[HSE06 on r2SCAN+rVV10 geometries] substrate-free ZrO2 film with a thickness of 3 cation layers, cut parallel to the (001) plane of the polar Pca21 crystal, polar axis [001], positive face: F⁻ added, negative face: O → F, 1 each per 27 Å² (remark: this method missed its lab check; the k-mesh can miss a band edge): E_vac − E_VBM(bulk) at the positive polar surface = 7.45 eV, E_vac − E_VBM(bulk) at the negative polar surface = 8.88 eV
[r2SCAN+rVV10] a free-standing (100) film of 8 cation layers cut from tetragonal (P42/nmc) Hf0.5Zr0.5O2, indexed on a 3.6 × 3.6 × 5.2 Å cell, Hf and Zr in alternate planes, with 3 H2O taken up on each face per 37 Å² cell (remark: the same calculation in HSE06 missed its lab check; it may have no barrier to the lower form; some molecules are loosely bound and turn easily; sensitive to the arrangement of H; only metastable; the k-mesh can miss a band edge): ionisation potential from the bulk valence band maximum averaged over the two faces = 6.63 eV